Relaxed structures from a DFT study of interstitial H in amorphous In-Ga-Sn oxide (In:Ga:Sn = 4:1:1)

They can include metastable forms and reference structures, such as a clean host or a free molecule. Learned potentials proposed many of the starting structures, and made any amorphous part.

A periodic cell (Ga10HIn40O95Sn10, charge +1), relaxed in r2SCAN:
156
Lattice="12.6577 0 0 0 12.6577 0 0 0 12.6577" pbc="T T T"
O 5.361 1.855 0.017
Ga 3.09 11.971 0.491
O 0.979 7.195 0.632
O 2.681 1.088 0.672
Sn 1.051 2.383 0.714
In 7.08 0.747 0.825
O 1.528 10.979 0.85
O 11.24 11.057 0.85
O 4.073 8.68 0.94
O 12.599 4.09 1.034
O 6.596 6.605 0.998
O 10.062 8.083 1.006
O 12.286 1.036 1.061
Sn 3.985 2.706 1.243
O 9.098 0.102 1.259
Ga 11.823 7.449 1.294
In 7.002 4.46 1.383
In 1.982 8.925 1.408
In 9.267 10.565 1.392
O 4.875 4.491 1.54
O 7.406 9.461 1.511
O 10.043 2.659 1.604
In 4.532 6.611 1.615
O 4.372 11.493 1.675
In 8.247 7.516 1.934
O 7.358 2.545 1.967
Sn 12.652 11.966 1.991
O 12.615 8.966 2.15
O 8.701 5.377 2.264
In 5.408 9.621 2.311
O 2.079 3.033 2.432
In 10.645 4.364 2.464
In 1.202 5.116 2.462
O 11.835 6.115 2.58
O 6.615 0.101 2.805
O 2.784 6.402 2.791
In 9.87 1.108 2.984
O 4.511 1.78 2.959
Ga 4.84 12.431 3.178
O 1.58 12.579 3.167
O 2.738 9.337 3.412
O 5.176 7.799 3.471
O 9.177 10.494 3.51
O 11.471 12.528 3.629
In 6.64 2.132 3.846
Ga 12.456 8.767 3.918
O 8.125 7.546 4.033
In 2.522 1.757 4.08
O 6.414 4.327 4.061
O 5.476 10.782 4.055
O 11.083 2.461 4.223
O 10.804 8.078 4.304
O 0.494 4.696 4.368
In 2.34 11.075 4.415
In 7.501 11.455 4.375
O 8.413 0.88 4.475
O 10.086 4.87 4.532
In 8.127 5.462 4.537
In 3.067 7.597 4.555
O 0.295 10.384 4.569
O 3.784 0.092 4.724
Ga 9.286 9.076 4.753
In 11.726 6.139 4.927
O 0.828 7.583 4.952
Ga 11.881 0.96 5.174
In 4.766 4.515 5.302
In 6.294 7.912 5.317
O 3.087 3.362 5.39
O 0.978 1.623 5.638
O 7.623 9.576 5.559
Ga 10.331 3.292 5.743
O 4.419 6.536 5.811
O 6.085 1.903 5.866
In 1.066 3.789 6.149
Ga 12.002 10.603 6.071
O 8.499 3.398 6.227
O 10.256 10.046 6.227
O 7.34 6.236 6.384
O 7.013 12.083 6.42
In 4.983 0.218 6.481
O 10.471 1.452 6.5
O 2.546 11.21 6.461
In 8.165 1.282 6.559
O 12.26 12.29 6.588
O 11.605 4.264 6.655
O 11.425 7.167 6.843
O 2.654 8.404 6.771
O 1.303 5.819 7.013
Sn 0.769 7.761 7.102
O 5.387 8.829 7.079
O 5.212 4.306 7.322
In 1.572 0.227 7.412
O 12.546 9.526 7.522
In 7.251 4.426 7.609
In 6.945 10.308 7.593
O 3.569 1.083 7.821
Sn 3.503 9.939 7.787
In 10.961 5.641 8.146
In 4.562 6.96 8.055
O 8.492 8.953 8.056
Sn 10.512 9.251 8.11
O 4.967 11.334 8.063
In 3.796 3.167 8.247
O 1.756 3.431 8.183
In 10.845 0.287 8.289
O 8.782 0.756 8.507
O 9.006 5.232 8.616
O 0.108 1.019 8.728
In 8.148 7.156 8.862
Sn 1.368 5.287 8.959
O 2.355 11.254 9.016
O 3.372 5.544 9.125
O 10.716 10.968 9.11
O 0.812 7.312 9.168
O 6.255 6.435 9.26
O 10.383 7.647 9.321
O 3.876 8.655 9.305
O 7.288 3.342 9.408
O 12.145 4.723 9.485
O 7.475 10.974 9.585
In 4.139 12.464 9.739
O 5.953 0.869 9.896
Sn 7.939 0.184 10.258
O 4.324 3.257 10.302
Ga 0.701 1.109 10.423
O 2.583 1.114 10.45
In 8.658 4.405 10.614
H 2.964 1.926 10.831
In 1.507 10.618 10.835
O 10.003 0.251 10.915
Sn 6.125 2.646 10.934
O 8.498 6.603 11.022
O 1.405 5.532 11.062
O 0.222 12.141 11.142
In 3.442 4.941 11.239
Sn 0.642 7.485 11.239
O 12.109 9.183 11.168
O 6.287 8.767 11.301
Ga 7.407 10.185 11.302
In 11.032 11.092 11.311
In 4.208 8.862 11.4
O 0.28 2.502 11.487
In 6.436 6.603 11.485
In 10.094 7.972 11.461
O 3.607 11.202 11.487
O 7.919 1.782 11.618
O 10.229 3.583 11.554
In 12.105 4.482 11.587
O 2.123 8.817 11.572
O 9.212 9.893 11.757
O 6.842 4.418 11.859
O 11.568 6.545 11.953
O 4.373 6.611 11.953
O 7.162 11.865 12.006
In 10.098 1.649 12.476
O 2.677 3.613 12.649

A periodic cell (Ga10HIn40O95Sn10, charge +1), relaxed in HSE06:
156
Lattice="12.6577 0 0 0 12.6577 0 0 0 12.6577" pbc="T T T"
O 5.389 1.897 0.027
Ga 3.088 11.972 0.498
O 0.957 7.258 0.595
O 2.701 1.095 0.656
Sn 1.076 2.395 0.694
In 7.082 0.763 0.832
O 4.043 8.671 0.946
O 1.527 10.983 0.872
O 11.235 11.071 0.869
O 12.335 1.041 1.039
O 12.646 4.098 1.009
O 6.587 6.611 1.003
O 10.063 8.029 0.994
Sn 3.996 2.712 1.245
O 9.092 0.122 1.276
Ga 11.829 7.443 1.298
In 6.986 4.46 1.373
In 1.963 8.938 1.431
In 9.255 10.6 1.4
O 7.414 9.464 1.518
O 10.091 2.655 1.608
O 4.876 4.496 1.559
In 4.521 6.61 1.622
O 4.366 11.475 1.675
In 8.244 7.52 1.923
O 7.372 2.56 1.977
Sn -0.001 11.993 1.982
O 12.608 8.943 2.178
O 8.676 5.373 2.26
In 5.412 9.608 2.296
O 2.087 3.021 2.423
In 10.605 4.384 2.456
In 1.199 5.076 2.495
O 11.833 6.087 2.567
O 6.612 0.114 2.799
O 2.761 6.395 2.781
O 4.508 1.772 2.945
In 9.874 1.115 2.992
Ga 4.846 12.417 3.168
O 1.577 12.572 3.176
O 2.711 9.33 3.436
O 5.16 7.801 3.471
O 9.163 10.488 3.511
O 11.483 12.544 3.61
In 6.639 2.126 3.843
Ga 12.445 8.758 3.94
O 8.114 7.538 4.013
O 5.506 10.773 4.021
In 2.537 1.751 4.073
O 6.41 4.304 4.099
O 11.072 2.444 4.24
O 10.796 8.066 4.323
O 0.484 4.696 4.387
In 2.312 11.072 4.421
In 7.5 11.448 4.375
O 8.414 0.866 4.47
O 10.066 4.859 4.531
In 8.112 5.466 4.517
In 3.048 7.584 4.552
O 0.278 10.37 4.597
O 3.793 0.075 4.71
Ga 9.275 9.068 4.751
In 11.713 6.124 4.926
O 0.822 7.574 4.963
Ga 11.889 0.953 5.172
O 3.081 3.381 5.343
In 4.763 4.526 5.326
In 6.284 7.909 5.311
O 0.988 1.622 5.633
O 7.618 9.553 5.558
O 6.104 1.854 5.849
Ga 10.324 3.27 5.751
O 4.395 6.539 5.819
Ga 11.992 10.594 6.096
In 1.079 3.79 6.153
O 10.247 10.032 6.242
O 8.51 3.36 6.268
O 7.313 6.21 6.35
O 7.016 12.058 6.416
In 4.982 0.209 6.465
O 10.467 1.416 6.498
O 2.548 11.223 6.455
In 8.169 1.252 6.556
O 12.273 12.284 6.583
O 11.605 4.221 6.661
O 11.44 7.108 6.833
O 2.623 8.425 6.787
O 1.304 5.818 7.02
Sn 0.752 7.749 7.104
O 5.372 8.837 7.061
O 5.235 4.245 7.318
In 1.579 0.237 7.397
O 12.505 9.494 7.531
In 7.266 4.422 7.602
In 6.93 10.303 7.594
O 3.579 1.087 7.807
Sn 3.495 9.949 7.777
O 4.958 11.339 8.046
In 10.971 5.603 8.133
In 4.569 6.998 8.073
O 8.47 8.967 8.079
Sn 10.481 9.281 8.133
O 1.79 3.457 8.175
In 10.85 0.29 8.278
In 3.812 3.157 8.273
O 8.785 0.745 8.518
O 9.012 5.252 8.612
O 0.115 1 8.725
In 8.167 7.165 8.881
Sn 1.388 5.304 8.956
O 2.373 11.265 9
O 3.386 5.572 9.123
O 10.71 10.991 9.114
O 0.809 7.313 9.162
O 6.264 6.484 9.263
O 10.365 7.669 9.305
O 3.9 8.688 9.3
O 7.297 3.377 9.423
O 12.173 4.732 9.476
O 7.452 10.983 9.599
In 4.152 12.472 9.726
O 5.956 0.879 9.921
Sn 7.941 0.181 10.267
O 4.352 3.284 10.306
Ga 0.704 1.102 10.419
O 2.59 1.117 10.428
In 8.665 4.431 10.616
In 1.549 10.65 10.815
H 2.955 1.898 10.868
Sn 6.141 2.663 10.936
O 9.988 0.24 10.955
O 1.421 5.551 11.048
O 8.499 6.617 11.023
O 0.227 12.123 11.121
In 3.443 4.951 11.233
Sn 0.623 7.501 11.22
O 12.051 9.162 11.179
O 6.264 8.787 11.342
Ga 7.403 10.194 11.315
In 11.034 11.091 11.33
In 4.189 8.839 11.403
O 0.313 2.508 11.471
O 10.235 3.592 11.537
In 6.443 6.624 11.492
In 10.109 7.975 11.463
O 2.106 8.836 11.51
O 3.6 11.226 11.483
O 7.92 1.786 11.615
In 12.122 4.48 11.573
O 9.206 9.89 11.773
O 6.86 4.432 11.863
O 11.576 6.526 11.911
O 4.385 6.605 11.952
O 7.177 11.88 12.017
In 10.057 1.674 12.47
O 2.71 3.606 12.639

A periodic cell (Ga10HIn40O95Sn10, charge -1), relaxed in r2SCAN:
156
Lattice="12.6577 0 0 0 12.6577 0 0 0 12.6577" pbc="T T T"
O 5.426 1.92 0.112
O 2.623 3.662 0.058
Ga 3.086 11.919 0.377
O 2.69 1.067 0.575
Sn 1.036 2.353 0.682
O 0.707 7.544 0.65
O 11.234 10.99 0.794
In 7.112 0.802 0.902
O 12.332 0.924 0.931
O 3.952 8.691 0.897
O 1.556 10.997 0.928
O 12.591 4.119 0.976
O 6.498 6.621 1.01
O 10.067 8.166 1.062
Sn 3.954 2.703 1.226
O 9.137 0.137 1.319
In 6.956 4.471 1.396
In 9.266 10.581 1.389
O 4.828 4.498 1.548
In 1.947 9.021 1.519
O 7.397 9.46 1.471
In 4.455 6.625 1.574
Ga 11.766 7.811 1.643
O 10.278 2.618 1.688
O 4.351 11.511 1.651
O 8.788 5.452 1.755
In 8.195 7.497 1.922
Sn 0.007 11.893 1.947
O 7.511 2.604 2.067
In 10.589 4.54 2.217
In 5.358 9.629 2.234
O 2.004 2.982 2.418
In 1.17 5.108 2.422
O 12.616 9.291 2.482
O 11.868 6.228 2.575
O 2.683 6.486 2.733
O 6.63 0.177 2.848
O 4.533 1.833 2.928
In 9.832 1.15 3.076
Ga 4.851 12.453 3.129
O 1.484 12.562 3.283
O 5.108 7.858 3.464
O 2.692 9.379 3.472
O 9.241 10.578 3.504
O 11.476 12.495 3.506
In 6.657 2.167 3.909
In 2.519 1.749 4.05
O 6.372 4.372 4
O 7.976 7.327 3.979
O 5.548 10.783 3.958
O 0.409 4.692 4.28
O 10.055 4.849 4.307
O 10.803 8.152 4.259
Ga 12.466 8.999 4.273
In 7.515 11.461 4.369
In 2.419 11.117 4.544
O 3.78 0.167 4.621
O 8.41 0.873 4.585
O 10.969 2.261 4.564
In 3.093 7.647 4.569
In 8.097 5.396 4.727
In 11.647 6.149 4.878
Ga 9.514 9.321 4.881
Ga 12.019 0.825 5.022
O 0.792 7.588 5.004
O 0.483 10.456 5.115
O 3.021 3.448 5.231
In 4.74 4.504 5.252
In 6.375 7.979 5.275
O 7.802 9.574 5.522
O 0.959 1.649 5.637
O 4.472 6.526 5.769
O 6.04 1.826 5.899
Ga 10.207 3.309 5.891
O 8.304 3.657 5.985
In 1.03 3.848 6.022
O 3.578 10.905 6.213
O 10.627 9.972 6.311
O 6.953 11.991 6.375
O 11.511 4.479 6.533
In 4.905 12.61 6.45
O 11.418 12.553 6.492
O 7.394 6.347 6.586
In 7.985 1.274 6.675
Ga 12.31 10.979 6.656
O 2.696 8.325 6.757
O 11.472 7.275 6.878
O 1.335 5.756 6.996
Sn 0.827 7.734 7.127
O 5.61 8.747 7.122
H 1.138 11.925 7.139
O 9.852 2.066 7.246
O 5.21 4.368 7.299
O 3.72 1.153 7.675
In 7.263 4.404 7.682
In 1.563 0.986 7.75
Sn 3.828 9.732 7.788
In 7.055 10.401 7.759
O 0.074 9.552 7.923
O 1.778 3.273 8.004
In 4.658 6.718 7.991
O 8.547 8.992 8.052
In 10.986 5.715 8.201
Sn 10.563 9.197 8.162
In 3.886 3.138 8.316
O 5.142 11.265 8.306
In 10.548 0.447 8.434
O 8.442 0.274 8.522
O 9.036 5.191 8.649
In 8.093 7.137 8.712
O 12.425 1.136 8.881
Sn 1.347 5.163 8.923
O 2.593 10.86 8.931
O 3.334 5.34 9.081
O 0.731 7.165 9.134
O 10.778 10.964 9.089
O 6.292 6.268 9.279
O 10.302 7.557 9.286
O 4.026 8.34 9.256
O 7.331 3.244 9.422
O 12.159 4.528 9.368
O 7.451 10.782 9.837
In 4.022 12.37 9.775
O 2.334 0.948 9.852
In 0.977 10.213 9.956
O 5.885 0.787 10.075
O 4.396 3.264 10.334
Sn 7.811 0.03 10.407
Ga 0.624 0.902 10.488
In 8.644 4.442 10.647
O 9.954 0.229 10.917
O 11.943 9.078 10.947
Sn 6.149 2.6 10.973
O 8.423 6.622 11.017
O 0.255 11.843 11.018
O 1.375 5.484 11.055
In 3.413 4.876 11.239
Sn 0.554 7.421 11.252
O 1.961 8.84 11.254
In 4.044 8.937 11.319
In 10.967 11.052 11.307
O 6.134 8.719 11.443
O 0.283 2.411 11.472
In 12.088 4.378 11.495
In 6.356 6.597 11.482
In 10.054 7.885 11.482
O 3.805 11.156 11.517
O 10.189 3.531 11.583
Ga 7.328 10.062 11.559
O 7.913 1.714 11.69
O 11.508 6.402 11.693
O 9.188 9.815 11.821
O 6.832 4.398 11.863
O 4.282 6.566 11.956
O 7.2 11.786 12.226
In 10.109 1.609 12.532

A periodic cell (Ga10HIn40O95Sn10, charge -1), relaxed in HSE06:
156
Lattice="12.6577 0 0 0 12.6577 0 0 0 12.6577" pbc="T T T"
O 5.441 1.945 0.114
O 2.665 3.662 0.052
Ga 3.086 11.921 0.387
O 2.712 1.074 0.571
O 0.719 7.556 0.622
Sn 1.072 2.372 0.657
O 11.234 11.02 0.818
In 7.107 0.809 0.908
O 12.373 0.953 0.919
O 3.938 8.679 0.911
O 1.551 11.006 0.943
O 12.623 4.115 0.959
O 6.493 6.626 1.013
O 10.073 8.134 1.048
Sn 3.973 2.711 1.233
O 9.123 0.147 1.33
In 6.963 4.469 1.369
In 9.268 10.595 1.405
In 1.938 9.031 1.527
O 7.421 9.449 1.519
O 4.851 4.496 1.57
In 4.45 6.613 1.576
Ga 11.777 7.774 1.614
O 10.273 2.619 1.691
O 8.792 5.442 1.694
O 4.343 11.485 1.656
In 8.202 7.477 1.92
Sn 0.019 11.942 1.938
O 7.49 2.614 2.077
In 10.565 4.538 2.227
In 5.369 9.61 2.231
O 2.016 2.976 2.408
In 1.167 5.081 2.447
O 12.614 9.236 2.467
O 11.864 6.2 2.561
O 2.691 6.446 2.744
O 6.619 0.179 2.841
O 4.526 1.82 2.921
In 9.826 1.149 3.079
Ga 4.849 12.434 3.124
O 1.489 12.554 3.291
O 5.081 7.867 3.484
O 2.648 9.364 3.491
O 9.255 10.61 3.515
O 11.493 12.533 3.492
In 6.636 2.153 3.908
O 5.564 10.777 3.936
In 2.527 1.745 4.044
O 7.91 7.251 3.953
O 6.355 4.33 4.071
O 0.396 4.694 4.296
O 10.033 4.868 4.299
O 10.805 8.156 4.28
Ga 12.488 8.964 4.251
In 7.509 11.449 4.369
O 3.78 0.156 4.611
O 8.4 0.855 4.573
O 10.945 2.261 4.566
In 3.086 7.636 4.569
In 2.406 11.11 4.552
In 8.075 5.369 4.759
In 11.633 6.139 4.886
Ga 9.538 9.35 4.885
Ga 12.017 0.843 5.024
O 0.794 7.568 5.01
O 0.469 10.434 5.101
O 3.014 3.458 5.205
In 4.722 4.514 5.288
In 6.376 7.976 5.268
O 7.813 9.54 5.48
O 0.956 1.67 5.622
O 4.444 6.524 5.802
O 6.066 1.771 5.896
Ga 10.202 3.298 5.905
O 8.319 3.667 6.027
In 1.041 3.855 6.025
O 3.586 10.902 6.202
O 10.605 9.977 6.34
O 6.958 11.952 6.386
In 4.904 12.605 6.446
O 11.496 4.468 6.538
O 11.448 12.544 6.489
O 7.381 6.341 6.603
Ga 12.296 10.953 6.632
In 7.991 1.232 6.664
O 2.663 8.345 6.764
O 11.481 7.246 6.866
O 1.322 5.755 7.003
Sn 0.81 7.73 7.128
O 5.598 8.763 7.101
H 1.178 11.936 7.094
O 9.851 2.017 7.213
O 5.218 4.33 7.312
O 3.715 1.17 7.64
In 1.569 0.976 7.733
In 7.262 4.402 7.699
Sn 3.809 9.737 7.778
In 7.018 10.383 7.775
O 0.046 9.554 7.92
O 1.787 3.287 8.004
In 4.663 6.736 8.011
O 8.526 9.001 8.065
In 10.988 5.714 8.195
Sn 10.536 9.232 8.192
In 3.881 3.127 8.329
O 5.12 11.27 8.306
In 10.558 0.442 8.423
O 8.456 0.315 8.552
O 9.041 5.205 8.659
In 8.098 7.135 8.696
O 12.431 1.127 8.868
Sn 1.354 5.175 8.919
O 2.584 10.849 8.929
O 3.334 5.356 9.078
O 0.737 7.171 9.128
O 10.755 10.98 9.112
O 6.296 6.306 9.285
O 10.298 7.579 9.271
O 4.057 8.368 9.251
O 7.34 3.272 9.445
O 12.171 4.558 9.37
O 2.342 0.93 9.824
O 7.441 10.805 9.835
In 4.022 12.357 9.782
In 0.972 10.216 9.953
O 5.883 0.794 10.095
O 4.415 3.288 10.327
Sn 7.811 0.043 10.416
Ga 0.634 0.909 10.472
In 8.648 4.467 10.656
O 11.945 9.087 10.947
O 9.94 0.224 10.961
Sn 6.154 2.612 10.974
O 1.386 5.494 11.04
O 8.425 6.637 11.014
O 0.249 11.849 10.995
In 3.417 4.887 11.23
Sn 0.558 7.425 11.236
O 1.966 8.833 11.216
In 4.04 8.945 11.322
In 10.973 11.065 11.331
O 0.336 2.429 11.449
In 12.098 4.379 11.49
In 6.365 6.622 11.489
In 10.061 7.887 11.48
O 6.129 8.743 11.474
Ga 7.338 10.077 11.547
O 3.795 11.158 11.52
O 10.196 3.538 11.566
O 7.906 1.72 11.696
O 11.521 6.409 11.669
O 9.192 9.815 11.831
O 6.84 4.409 11.858
O 4.3 6.555 11.958
O 7.205 11.796 12.224
In 10.065 1.633 12.534

A periodic cell (Ga10HIn40O95Sn10, charge -1), relaxed in r2SCAN:
156
Lattice="12.6577 0 0 0 12.6577 0 0 0 12.6577" pbc="T T T"
O 5.422 1.935 0.117
O 2.635 3.693 0.065
Ga 3.085 11.971 0.43
O 2.686 1.103 0.591
O 0.764 7.434 0.627
Sn 1.038 2.383 0.694
O 11.237 11.02 0.776
In 7.097 0.787 0.905
O 4.006 8.68 0.912
O 1.555 10.979 0.867
O 12.329 0.967 0.958
O 12.588 4.123 0.985
O 6.543 6.603 1.017
O 10.062 8.113 1.031
Sn 3.956 2.726 1.239
O 9.122 0.124 1.317
In 6.965 4.453 1.433
O 7.394 9.444 1.399
In 9.278 10.579 1.367
Ga 11.784 7.731 1.531
In 1.967 8.977 1.496
O 4.843 4.509 1.572
In 4.502 6.623 1.621
O 4.414 11.543 1.594
O 10.236 2.621 1.677
In 8.214 7.514 1.936
Sn 0.008 11.904 1.926
O 8.734 5.433 2.025
O 7.509 2.583 2.078
In 5.399 9.636 2.23
In 10.603 4.507 2.267
O 2.027 3.015 2.416
In 1.179 5.155 2.392
O 12.62 9.216 2.37
O 11.853 6.205 2.551
O 2.699 6.527 2.727
O 6.628 0.185 2.861
O 4.532 1.834 2.932
In 9.817 1.136 3.066
Ga 4.847 12.447 3.133
O 1.497 12.547 3.25
O 5.16 7.851 3.454
O 2.684 9.419 3.462
O 9.156 10.454 3.471
O 11.465 12.478 3.495
In 6.664 2.162 3.919
O 5.549 10.795 3.931
In 2.528 1.768 4.045
O 6.393 4.408 3.982
O 8.118 7.466 4.039
Ga 12.466 8.931 4.149
O 10.816 8.109 4.247
O 0.449 4.725 4.261
O 10.1 4.826 4.357
In 7.519 11.447 4.39
O 10.959 2.25 4.518
O 3.767 0.164 4.626
O 8.421 0.828 4.591
In 3.068 7.691 4.577
In 2.371 11.134 4.625
In 8.142 5.418 4.658
Ga 9.327 9.096 4.782
In 11.676 6.144 4.883
Ga 12.052 0.844 4.976
O 0.809 7.594 4.976
O 0.384 10.45 4.956
In 4.753 4.539 5.229
O 3.06 3.451 5.251
In 6.325 7.945 5.318
O 0.941 1.746 5.542
O 7.676 9.565 5.557
O 4.454 6.554 5.75
O 6.048 1.827 5.894
Ga 10.226 3.297 5.865
O 8.317 3.642 5.95
In 1.048 3.869 6.013
O 3.72 10.791 6.139
O 10.339 9.951 6.248
Ga 12.003 10.812 6.385
O 6.956 11.992 6.404
In 4.913 12.588 6.435
O 11.553 4.415 6.542
O 7.391 6.324 6.524
O 11.573 12.54 6.489
In 7.99 1.266 6.674
H 1.58 12.141 6.664
O 11.441 7.212 6.831
O 2.659 8.342 6.762
O 1.321 5.784 6.991
Sn 0.781 7.773 7.117
O 9.889 2.009 7.183
O 5.57 8.671 7.204
O 5.219 4.402 7.28
In 7.274 4.389 7.632
In 1.588 0.932 7.696
O 3.824 1.142 7.749
O 12.573 9.553 7.676
Sn 3.78 9.726 7.813
In 7.032 10.356 7.751
O 1.8 3.273 7.994
In 4.664 6.727 8.005
O 8.508 8.947 8.087
Sn 10.523 9.195 8.137
In 10.992 5.683 8.17
In 3.901 3.163 8.29
O 5.132 11.224 8.321
In 10.568 0.406 8.397
O 8.458 0.326 8.541
O 9.04 5.167 8.616
In 8.105 7.101 8.747
O 12.434 1.147 8.818
O 2.511 10.924 8.845
Sn 1.349 5.182 8.906
O 3.342 5.349 9.069
O 0.729 7.197 9.123
O 10.673 10.954 9.077
O 6.295 6.254 9.295
O 10.332 7.552 9.274
O 3.943 8.328 9.289
O 7.32 3.252 9.406
O 12.168 4.54 9.374
In 4.061 12.465 9.68
O 2.305 0.936 9.823
O 7.449 10.784 9.832
O 5.905 0.783 10.096
O 4.41 3.268 10.324
Sn 7.837 0.02 10.412
Ga 0.597 1.017 10.437
In 8.675 4.39 10.612
In 1.56 10.6 10.605
O 9.962 0.21 10.931
Sn 6.159 2.601 10.977
O 1.39 5.516 11.025
O 8.474 6.574 11.007
O 11.949 9.083 11.086
O 0.207 12.006 11.113
In 3.408 4.873 11.221
Sn 0.543 7.462 11.202
In 10.996 11.02 11.246
In 4.125 8.71 11.355
O 6.199 8.667 11.402
O 2.046 8.785 11.431
O 3.533 11.216 11.437
O 0.315 2.477 11.473
In 12.095 4.413 11.504
In 6.426 6.531 11.498
In 10.072 7.901 11.461
O 10.213 3.513 11.577
Ga 7.345 10.055 11.556
O 7.918 1.707 11.693
O 11.517 6.412 11.709
O 9.196 9.825 11.822
O 6.882 4.375 11.887
O 4.339 6.534 11.957
O 7.167 11.779 12.219
In 10.118 1.588 12.534

A periodic cell (Ga10HIn40O95Sn10, charge -1), relaxed in HSE06:
156
Lattice="12.6577 0 0 0 12.6577 0 0 0 12.6577" pbc="T T T"
O 5.439 1.961 0.125
O 2.674 3.702 0.073
Ga 3.085 11.99 0.437
O 2.71 1.123 0.603
O 0.766 7.481 0.592
Sn 1.07 2.402 0.681
O 11.236 11.041 0.797
In 7.095 0.791 0.91
O 12.375 0.986 0.939
O 3.984 8.656 0.918
O 1.554 10.996 0.878
O 12.618 4.125 0.973
O 6.53 6.609 1.028
O 10.072 8.103 1.028
O 9.109 0.126 1.33
Sn 3.977 2.739 1.252
In 6.983 4.451 1.409
O 7.406 9.428 1.445
In 9.277 10.582 1.374
Ga 11.796 7.719 1.519
In 1.957 9.001 1.502
O 4.872 4.508 1.6
In 4.499 6.61 1.64
O 4.394 11.516 1.604
O 10.248 2.612 1.678
O 8.774 5.431 1.852
In 8.226 7.491 1.931
Sn 0.015 11.942 1.917
O 7.498 2.591 2.09
In 10.588 4.511 2.247
In 5.402 9.614 2.221
O 2.035 3.015 2.416
In 1.177 5.126 2.425
O 12.622 9.188 2.375
O 11.862 6.189 2.534
O 2.706 6.481 2.746
O 6.612 0.186 2.851
O 4.528 1.832 2.932
In 9.813 1.133 3.067
Ga 4.843 12.429 3.128
O 1.502 12.538 3.251
O 5.135 7.853 3.469
O 2.658 9.398 3.473
O 9.161 10.471 3.475
O 11.482 12.508 3.48
In 6.645 2.149 3.914
O 5.558 10.784 3.909
In 2.531 1.765 4.043
O 6.395 4.382 4.046
O 8.086 7.398 4.021
Ga 12.476 8.913 4.148
O 0.429 4.725 4.279
O 10.064 4.843 4.321
O 10.814 8.111 4.258
In 7.509 11.433 4.382
O 10.935 2.242 4.521
O 3.768 0.158 4.615
O 8.408 0.808 4.576
In 3.054 7.673 4.58
In 2.366 11.125 4.61
In 8.122 5.404 4.73
Ga 9.344 9.116 4.782
In 11.651 6.131 4.874
Ga 12.049 0.853 4.979
O 0.806 7.579 4.979
O 0.385 10.435 4.961
O 3.057 3.46 5.232
In 4.744 4.544 5.256
In 6.323 7.943 5.305
O 0.936 1.764 5.519
O 7.682 9.535 5.522
O 4.442 6.55 5.771
O 6.071 1.781 5.886
Ga 10.216 3.274 5.876
O 8.335 3.663 6.005
In 1.05 3.872 6.015
O 3.694 10.809 6.139
O 10.33 9.95 6.264
Ga 11.999 10.796 6.38
O 6.949 11.955 6.404
In 4.903 12.584 6.432
O 11.531 4.393 6.54
O 11.589 12.526 6.483
O 7.378 6.33 6.56
In 7.988 1.216 6.663
H 1.586 12.188 6.678
O 11.452 7.165 6.809
O 2.629 8.357 6.757
O 1.315 5.777 6.996
O 9.876 1.953 7.147
Sn 0.764 7.76 7.109
O 5.553 8.689 7.173
O 5.235 4.372 7.288
In 1.591 0.955 7.714
In 7.277 4.389 7.668
O 12.537 9.526 7.665
O 3.845 1.152 7.759
Sn 3.762 9.729 7.798
In 6.999 10.342 7.762
O 1.816 3.279 7.991
In 4.684 6.741 8.013
O 8.488 8.962 8.099
In 10.995 5.67 8.16
Sn 10.499 9.223 8.157
In 3.906 3.167 8.304
O 5.115 11.224 8.312
In 10.572 0.396 8.383
O 8.467 0.352 8.566
O 9.05 5.176 8.636
In 8.119 7.103 8.738
O 12.42 1.151 8.824
O 2.518 10.917 8.836
Sn 1.362 5.2 8.905
O 3.35 5.355 9.062
O 0.733 7.202 9.114
O 10.666 10.967 9.09
O 10.322 7.567 9.248
O 6.306 6.288 9.302
O 3.971 8.338 9.271
O 7.332 3.276 9.438
O 12.188 4.563 9.369
In 4.073 12.478 9.669
O 2.292 0.911 9.809
O 7.433 10.803 9.83
O 5.91 0.795 10.115
O 4.428 3.284 10.324
Sn 7.838 0.027 10.422
Ga 0.587 1.02 10.439
In 8.685 4.412 10.632
In 1.601 10.645 10.605
O 9.943 0.194 10.976
Sn 6.167 2.611 10.985
O 1.406 5.535 11.011
O 8.478 6.588 11.006
O 11.909 9.071 11.094
O 0.202 11.998 11.094
In 3.407 4.874 11.213
Sn 0.536 7.481 11.183
In 10.997 11.02 11.267
In 4.11 8.648 11.35
O 6.18 8.683 11.434
O 2.043 8.803 11.371
O 3.522 11.275 11.434
O 0.372 2.5 11.459
In 12.11 4.414 11.496
In 6.442 6.549 11.511
In 10.075 7.898 11.468
Ga 7.339 10.067 11.543
O 10.229 3.508 11.556
O 7.915 1.71 11.703
O 11.531 6.41 11.679
O 9.183 9.821 11.834
O 6.889 4.386 11.885
O 4.356 6.518 11.949
O 7.167 11.787 12.219
In 10.077 1.603 12.535
